a shorted capacitor of wurtzite Al0.67Sc0.33N (0001) between Ti-ended TiN(111) electrodes, 8 cation planes thick, ordered alloy with zigzag chains of the rarer cation, rock-salt TiN strained to fit the film, single domain, with Si in place of all the outermost cations at its top interface, at the top electrode
functional: TASK on r2SCAN+rVV10 geometries
remark: the same calculation in r2SCAN+rVV10 missed its lab check; the electrode is strained by up to 5.6%; an interface reacted; carriers spilled into the film in r2SCAN+rVV10, so barriers and fields reflect a pinned band edge, not the interface; includes any change in the interface's bonding
switching-induced shift of the electron injection barrier (P away from minus toward the electrode): -2.67 eV

a single Cr adatom on monolayer 1T-ZrS2
functional: transition-state theory on HSE06//r2SCAN+rVV10 with r2SCAN+rVV10's prefactor
remark: the same calculation in r2SCAN+rVV10 missed its lab check on barriers; the program warned about an electronic state; may depend on the cell and k-mesh
hopping rate per path in the easiest direction at 25 °C: 160000 s⁻¹
hopping rate per path in the easiest direction at 100 °C: 5e+06 s⁻¹
hopping rate per path in the easiest direction at 250 °C: 2.6e+08 s⁻¹
hopping rate per path in the easiest direction at 400 °C: 2.4e+09 s⁻¹

Sn(CH<sub>3</sub>)(OH)<sub>2</sub>-OSn(OH)<sub>2</sub>CH<sub>3</sub> cluster (model of a Sn-oxo resist) undergoing Sn-O bond cleavage by H<sub>2</sub>PO<sub>4</sub>⁻ in aqueous solution, extra explicit waters: 3, etchant: 1 M, path: new group binds to the metal first
functional: LC-ωPBE-D3(BJ)/SMD//B3LYP-D4
remark: this method missed its lab check; includes the metal's uptake of water; the metal may hold too few waters; forms with a further bridge, which can be much lower, were left out
activation free energy from the separated reactants to the first transition state (Sn–O bond formation) at 25 °C: -8.8 kJ mol⁻¹
Gibbs free energy of the second intermediate (bond intact, new non-water ligand on the metal) relative to the separated reactants at 25 °C: -44.1 kJ mol⁻¹
G(product complex) − G(separated reactants) at 25 °C: -23.7 kJ mol⁻¹

gaseous [InCl3]2, name: indium trichloride dimer
functional: G0W0@ωB97X-D3(BJ)//ωB97X-D3(BJ)
remark: not checked against measurements
vertical ionization energy from occupied level 8 (counted from the HOMO, degenerate levels as one): 16.2 eV
vertical ionization energy from occupied level 9 (counted from the HOMO, degenerate levels as one): 24.6 eV
vertical ionization energy from occupied level 10 (counted from the HOMO, degenerate levels as one): 24.6 eV
vertical ionization energy from occupied level 11 (counted from the HOMO, degenerate levels as one): 25.3 eV
vertical ionization energy from occupied level 12 (counted from the HOMO, degenerate levels as one): 26.5 eV
vertical ionization energy from occupied level 13 (counted from the HOMO, degenerate levels as one): 26.6 eV

zinc-blende gallium(III) arsenide, titanium at an interstitial site (Ti<sub>i</sub>), charge +2, spin 1, about C3v symmetry, nucleus: As with 4 Ga at 2.38 to 2.47 Å, 5.05 Å from the atom with the most spin, mean of 3 alike
functional: DD-PBE0 on HSE06 geometries
remark: the isotropic part lacks core polarization
isotropic part of the ⁷⁵As hyperfine interaction: 12.1 MHz
⁷⁵As anisotropic hyperfine constant b (A∥ = a + 2b): -0.30 MHz

indium gallium zinc oxide (#160), lithium at an interstitial site (Li<sub>i</sub>), ordered model, q = +1, n<sub>def</sub> = 1×10²⁰ cm⁻³, T = 300 K, BTE-RTA without phonon-carrier scattering
functional: HSE06 (partly with r2SCAN force constants) + T-matrix and Boltzmann transport
remark: the same calculation in r2SCAN missed its lab check on dopants that give free carriers; the defect's scattering is probably a little low; the real, disordered material conducts heat much less well
Λ<sub>ph</sub> at 50% cumulative κ<sub>ph</sub>: 190 nm

GaN(0001), with three F for every four top Ga atoms, ligand transfer F* + SiHCl(CH3)2 → Cl* + SiHF(CH3)2, which hands Cl to a top Ga atom (originally bonded to 3 N and 3 F), 1.40 nm² cell
functional: HSE06-D3(BJ)//r2SCAN+rVV10
remark: not checked against measurements; other bonds change too; the polar slab has an unscreened field
ΔE (separated reactants → separated products): -0.71 eV
E<sub>des</sub>(product): 1.33 eV

bond scission of adsorbed SiHF<sub>3</sub> that gives SiHF<sub>2</sub>* and F* on rhodium (100)
functional: optB88-vdW//rev-vdW-DF2
remark: the same calculation in rev-vdW-DF2 missed its lab check; it probably has a faster way to split; DFT didn't follow the whole path
activation barrier relative to the adsorbed reactant: 0.73 eV
energy of the activated complex relative to the reactant in the gas phase: 0.44 eV